LaGdH2I4 (space group P-6m2), gadolinium-155 Mössbauer spectra by r2SCAN+rVV10 -> gadolinium isomer shift δIS (rel. to source in SmPd3 matrix) 0.65 mm/s, Gd Mössbauer quadrupole coupling constant e²qQ 2.62 mm/s, Gd-site Vzz 5.94 ×10²¹ V/m², electric field gradient asymmetry η at the gadolinium nucleus 0.00
GdVOSe2 (space group C2/m), gadolinium-155 Mössbauer spectra by r2SCAN -> gadolinium isomer shift δIS (rel. to source in SmPd3 matrix) 0.60 mm/s, Gd Mössbauer quadrupole coupling constant e²qQ 7.86 mm/s, Gd-site Vzz 17.9 ×10²¹ V/m², electric field gradient asymmetry η at the gadolinium nucleus 0.35